First-principles data

tetragonal Al1 Cu1 Te4 Zn2 (I4̄2m)
functional: B3LYP
theoretical largest spacing between adjacent energy levels near the Fermi level: 2.238 eV
theoretical highest occupied to lowest unoccupied eigenvalue gap: 2.238 eV

hexagonal C1 Ga2 Mo2 (P6₃/mmc), Si_Mo defect, 1/16 substitution
functional: r2SCAN
remark: doubtful
substitution energy: 2.84 eV

β-MoGe2 (I4/mmm), Au substituting for Mo, 1 in 16
functional: r²SCAN+SOC
electronic density of states near the Fermi level (within about 0.4 eV): 0.210 states/eV per atom

CrMoCN (P-3m1), (11-20) surface, 5.5 Å film
functional: r²SCAN+rVV10
remark: doubtful
theoretical energy band gap: 0.00 eV

trigonal Ba2 H3 I1 (P3̄m1), Fᵢ (q = 0) defect, supercell of 24 atoms
functional: r2SCAN
total magnetic moment per cell: 1 μ_B
maximum local spin moment: 0.320 μ_B

orthorhombic Mg1 O6 Pd3 (Cmmm), Ir_Pd defect (6-fold site), 1/12 substitution
functional: MACE-MPA-0+D3(BJ) (machine-learned potential)
substitution energy: -0.99 eV

tetragonal Co2 Ge1 Pt2 Si1 (P4mm), Ga_Si defect, 1/4 substitution
functional: PBEsol
electronic density of states near the Fermi level (within about 0.4 eV): 0.989 states/eV per atom
electron spin polarization in an energy window around E_F: -19.95 %
total magnetic moment per cell: 2.003 μ_B
maximum local spin moment: 0.344 μ_B

monoclinic Al5 Cr2 Hf1 (C2/m), Nb_Hf defect, 1/4 substitution
functional: r2SCAN
remark: doubtful: the cells may be in different spin or electronic states, so their differences needn't come from the stated change
substitution energy: -3.90 eV

monoclinic Hg2 S3 Se1 Zn2 (Cm), Bi_Se defect, 1/4 substitution
functional: HSE06
theoretical highest occupied to lowest unoccupied eigenvalue gap: 0.000 eV

tetragonal Al8 Mn4 Y1 (I4/mmm), Fe_Mn defect, doped with 25% iron
functional: r2SCAN
remark: doubtful: the cells may be in different spin or electronic states, so their differences needn't come from the stated change
average distance from the impurity site to the 10 nearest atoms: 2.588 Å

LaGaAl (P63/mmc), Pb substituting for Ga, 1 in 8
functional: MS-PBEl
remark: doubtful: it includes the strain energy of another functional's geometry
substitution energy: 0.27 eV

trigonal Ir1 La1 O6 Sb1 (P312)
functional: HSE06
maximum local spin moment: 0.618 μ_B

cubic Co1 Mo15 (Pm3̄m), Co_Mo (q = 0) defect (site 1 of 4), supercell of 32 atoms
functional: PBEsol
average outward breathing displacement of the defect's nearest neighbours: 0.007 Å
max. displacement of host atoms: 0.047 Å

orthorhombic Ag1 B4 Ni7 (Imma), intermediate pair
functional: PBEsol
electronic density of states near the Fermi level (within about 0.4 eV): 0.592 states/eV per atom
pair interaction energy (negative = attractive): -0.184 eV

rhombohedral B1 Hf2 Te1 (R3̄m), Te_B (q = 0) defect, supercell of 28 atoms
functional: optB88-vdW
electronic density of states near the Fermi level (within about 0.4 eV): 0.353 states/eV per atom

(001)-oriented tetragonal Bi2 Mg1 O6 surface (P4₂/mnm), d_slab = 14.7 Å
functional: PBEsol+D3(BJ)
CBM depth below vacuum: 6.55 eV